DFT results

r2SCAN+rVV10 run on glassy Hf2Si2O5N2, reaction Hf-O + NH3 → Hf-NH2 + H-O of one molecule with one Hf-O bond, Hf–O site (1.96 Å, chosen for a low product energy), product: attacked Hf bonded to 6 O, leaving O to 2 Hf, angle 147° relative to the bond (remark: a learned potential made the glass; other bonds change too; the attacked bond doesn't fully break) finished: Bader charge of the attacked Hf = 2.65 e, Bader charge of the leaving O = -1.32 e, Bader charge of the molecule's N = -1.47 e, Bader charge of the transferred H = 0.64 e